Simulation summary

Crystal; Symmetry; System; Theory; Remark; Result
Gd3 In1 N1; Pm-3m, #221; -; DFT-PBEsol; -; largest atomic spin magnetic moment 6.959 μB
FeAl (iron monoaluminide); Pm-3m, #221; (1 1 0) surface, 6.1 Å film; optB86b-vdW; -; net magnetic moment μ 0.79 μB/atom
ferroelectric sodium nitrite(0 1 0) surface; -; 5.4 Å film; DFT-r2SCAN; -; ionization energy 6.71 eV
Al2 Ti1(1 0 0) surface; Cmmm, #65; 3.9 Å film; DFT-PBEsol; -; "avg. NN distance rNN 2.753 Å; geometric slab thickness excluding atomic radii 2.128 Å; min. internuclear distance 2.715 Å"
Al1 Ga1 Te2; P3m1, #156; -; PBE+D3(BJ); -; "harmonic average of the effective mass of holes over crystal directions 0.261 m₀; arithmetic mean of the Voigt and Reuss shear moduli 16.96 GPa; polycrystalline Young's modulus (Hill) 41.92 GPa; elastic modulus C11 72.98 GPa; elastic modulus C12 19.66 GPa"
As2 Hf3 S3; P-62m, #189; -; PET-OMat-S (machine-learned potential); without LO-TO splitting; highest phonon wavenumber at q = 0 (without LO–TO splitting) 379 cm-1
In3 N8 Sc2 Y3; Pm, #6; Zr_Sc defect (site 2 of 2), 1 in 4; DFT-r2SCAN; doubtful; "total spin magnetic moment of the cell 0.259 μB; largest atomic spin magnetic moment 0.017 μB"
Ag2 Al2 Cu1(0 0 1) surface; Immm, #71; 6.8 Å film; EAM (force field); -; surface energy 1.25 J/m²
PdTaNbS6; Cm; sheet, 2 layers; rev-vdW-DF2; -; cleavage energy 0.38 J/m²
MoTe2 (molybdenum ditelluride); -; free-standing 2D crystal; revTPSS; -; electron affinity χ 3.86 eV
cubic spinel germanium nitride; -; neutral V_Ge defect (6-fold site), 28-atom cell, Ge-rich; MACE-MPA-0 (machine-learned potential); -; energy of formation 6.32 eV
Cd2 Mg1 S3 Te1 Zn1; Pm, #6; -; DFT-r2SCAN; -; "maximum zone-centre vibrational frequency of the computational cell 327.5 cm-1; mixing enthalpy with respect to Pm Cd2Zn2S3Te and Pm Cd2Mg2S3Te -22.35 meV per atom"